At the r2SCAN ΔSCF on r2SCAN+rVV10 geometries level, an O atom (in CHO2; bonded to C, and to 2 La of the surface) of reacted HCOOH (split into CHO2 (on La) and H (on O)) on bare h-La₂O₃(0001) (coverage 0.83 per nm²) (remark: its lab check passed, but had no case like this; other products may be lower; a little less sure, as it converged slowly) shows a core-level O 1s binding energy (from the vacuum level of the adsorbate-free surface, calibrated to one measured line) of 536.33 eV.
According to RPBE ΔSCF on r2SCAN+rVV10 geometries, an O atom (bonded to P, and to 2 Mo of the surface) of intact adsorbed BuPO3H2 on adsorbate-free Mo(110) (coverage 0.65 per nm²) (remark: its lab check passed, but had no case like this) has a core-level O 1s binding energy (from the Fermi level, calibrated to one measured line) of 532.31 eV.
At the LAK ΔSCF on r2SCAN geometries level, an O atom (bonded to 2 Hf at 2.05 to 2.30 Å and 2 Zr at 2.10 to 2.46 Å; 2.5 Å from the defect's centre; 4.1 Å into the orthorhombic Hf0.5Zr0.5O2 from the electrode's outer plane that the polarization points away from) at an O vacancy (4.0 Å into the orthorhombic Hf0.5Zr0.5O2 from the electrode's outer plane that the polarization points away from) in a stack of orthorhombic Hf₀.₅Zr₀.₅O₂ capacitor with TiN(111) electrodes and an excess of 5.6 oxygen atoms per nm² (remark: atoms' shifts narrowly missed their lab check; one small model of the interface; the oxide has a head-to-head domain wall; the oxide's binding energies are probably too high) shows a core-level O 1s binding energy (from the Fermi level, calibrated to one measured line) of 531.40 eV.
According to HSE06 ΔSCF on r2SCAN+rVV10 geometries, a surface O atom (bonded to 3 Hf, and to Sn of the adsorbate; 1.3 Å below the adsorbate-free surface's top heavy atom) beside the adsorbed product of the step O-H* + Sn(NMe2)4 → O-Sn(NMe2)3* + HNMe2 on hydroxylated (-111) surface of monoclinic HfO₂ with 2.3 terminal and 2.3 bridging OH groups per nm² (coverage 0.76 per nm²) (remark: its lab check passed, but had no case like this; the product may have lower forms) has a core-level O 1s binding energy (from the vacuum level of the adsorbate-free surface, calibrated to one measured line) of 534.98 eV and a core-level O 1s binding-energy shift (relative to the substrate's own line) of -0.21 eV.
According to HSE06 ΔSCF on r2SCAN+rVV10 geometries, a surface O atom (bonded to H and Si, and to Ga of the adsorbate; donating an H bond to O; 0.1 Å below the adsorbate-free surface's top heavy atom) beside the adsorbed product of the step O-Ga(NMe2)2* + H → O-Ga(NMe2)(NMeCH2)* + H2 (earlier: Ga(NMe2)3 monomer binds at O-H and loses NMe2 as HNMe2) on SiO₂(101) (α-cristobalite, single SiOH: 4.9 nm⁻²) (coverage 0.61 per nm²) (remark: its lab check passed, but had no case like this; the product may have lower forms) has a core-level O 1s binding energy (from the vacuum level of the adsorbate-free surface, calibrated to one measured line) of 539.64 eV and a core-level O 1s binding-energy shift (relative to the substrate's own line) of 1.69 eV.
According to r2SCAN ΔSCF on r2SCAN+rVV10 geometries, an O atom (in C12H9Co2O6; bonded to C, and to Ru of the surface; O-C 1.28 Å, O-surface Ru 2.11 Å) of reacted dicobalt hexacarbonyl tert-butylacetylene (split into C12H9Co2O6 (on O and Ru) and H (on Ru)) on Ru(0001), with a quarter layer of O in hcp hollows (2×2) (coverage 0.57 per nm²) (remark: its lab check passed, but had no case like this; other products may be lower) has a core-level O 1s binding energy (from the Fermi level, calibrated to one measured line) of 530.52 eV.
According to PBEsol ΔSCF on r2SCAN+rVV10 geometries, a surface O atom (bonded to Ti, and to Ti of the adsorbate; level with the adsorbate-free surface's top heavy atom; one of 2 alike) beside the adsorbed product of the step O-H* + O-TiBr3* → (O)2TiBr2* + HBr (earlier: TiBr4 binds at O-H and loses Br as HBr) on hydroxylated anatase TiO₂(001) at a terminal OH coverage of 4.7 nm⁻² (coverage 0.78 per nm²) (remark: its lab check passed, but had no case like this; the real surface's full reconstruction is left out; the product may have lower forms) has a core-level O 1s binding energy (from the vacuum level of the adsorbate-free surface, calibrated to one measured line) of 536.06 eV and a core-level O 1s binding-energy shift (relative to the substrate's own line) of 0.37 eV.
At the HSE06 ΔSCF on r2SCAN+rVV10 geometries level, a surface O atom (bonded to H and Zr, and to Ta of the adsorbate; donating an H bond to O; 0.9 Å above the adsorbate-free surface's top heavy atom) beside reacted Ta(NMe2)5 (turned into C10H31N5Ta (with H from the slab, on O)) on hydroxylated m-ZrO₂(-111) at a bridging OH coverage of 4.5 nm⁻² (coverage 0.75 per nm²) (remark: its lab check passed, but had no case like this; other products may be lower) shows a core-level O 1s binding energy (from the vacuum level of the adsorbate-free surface, calibrated to one measured line) of 535.74 eV and a core-level O 1s binding-energy shift (relative to the substrate's own line) of 1.10 eV.
According to PBEsol ΔSCF on r2SCAN+rVV10 geometries, a surface O atom (bonded to H and Si, and to Mg of the adsorbate; donating an H bond to N; level with the adsorbate-free surface's top heavy atom) beside intact adsorbed MgCp2 on Si₃N₄(0001) (β phase, OH: 6.0 nm⁻², NH: 6.0 nm⁻²) (coverage 0.67 per nm²) (remark: its lab check passed, but had no case like this; the surface is metastable, as it has a lower form) has a core-level O 1s binding energy (from the vacuum level of the adsorbate-free surface, calibrated to one measured line) of 537.96 eV.
At the PBEsol ΔSCF on r2SCAN+rVV10 geometries level, an O atom (bonded to C and Ti) of intact adsorbed Ti(OMe)4 on adsorbate-free Ir(111) (coverage 0.98 per nm²) (remark: its lab check passed, but had no case like this) shows a core-level O 1s binding energy (from the Fermi level, calibrated to one measured line) of 530.99 eV.
According to r2SCAN ΔSCF on r2SCAN+rVV10 geometries, an O atom (in C5H7O2; bonded to C, and to In of the surface; one of 2 alike) of reacted acetylacetone (enol) (split into C5H7O2 (on In) and H (on O)) on (111) facet of In₂O₃ in the bixbyite structure, hydroxylated to 3.4 bridging OH per nm² (coverage 0.56 per nm²) (remark: other products may be lower) has a core-level O 1s binding energy (from the vacuum level of the adsorbate-free surface, calibrated to one measured line) of 535.87 eV, a core-level O 1s binding-energy shift (relative to the substrate's own line) of 2.00 eV, an initial-state part of the O 1s shift (relative to the substrate's own line) of 0.96 eV and a final-state (screening) part of the O 1s shift (relative to the substrate's own line) of 1.04 eV.
According to RPBE ΔSCF on r2SCAN+rVV10 geometries, an O atom (in C5O5W; bonded to C) of the adsorbed product of the step W(CO)6 → W(CO)5* + CO* on bare TiN(100) (coverage 0.86 per nm²) (remark: its lab check passed, but had no case like this; the program warned about the relaxation's electronic state; the product may have lower forms; a charge-transfer final state, so the main line may lie higher) has a core-level O 1s binding energy (from the Fermi level, calibrated to one measured line) of 532.56 eV.